Simulation summary

rev-vdW-DF2 run on Ir(CH2CHCH2)(CO)2 adsorbed on the Ir(111) surface finished: shortest Ir_ads–Ir_surf distance = 2.56 Å, d(C_ads–Ir_surf), shortest = 1.93 Å, maximum Ir-C bond length within the adsorbate = 2.17 Å, length of the longest C-C bond within the adsorbed species = 1.43 Å, d_C–O of the adsorbed species = 1.18 Å